- Ni5GaP (P4/mmm), +2% biaxial strain in the (100) plane, other dimensions held: r2SCAN electronic DOS in a window of about ±0.2 eV centered on the Fermi energy 0.185 states/eV per atom, strain-induced change in total energy 12.36 meV atom⁻¹, average in-plane normal stress (+ tensile, − compressive) 8.316 GPa
- UIrGa₅ (No. 123), +0.5% uniaxial strain parallel to [100]: PBEsol electronic DOS in a window of about ±0.2 eV centered on the Fermi energy 0.585 states/eV per atom, strain-induced change in total energy 0.280 meV atom⁻¹, stress along the uniaxial loading direction (positive for tension) 1.058 GPa
- PtAu₂AgIn₂ (No. 160), 1.5 GPa: HSE06 electronic DOS in a window of about ±0.2 eV centered on the Fermi energy 0.313 states/eV per atom
- Ca₂LiGa₃Al₄ (No. 115): vdW-DF3-opt1 electronic DOS in a window of about ±0.2 eV centered on the Fermi energy 0.227 states/eV per atom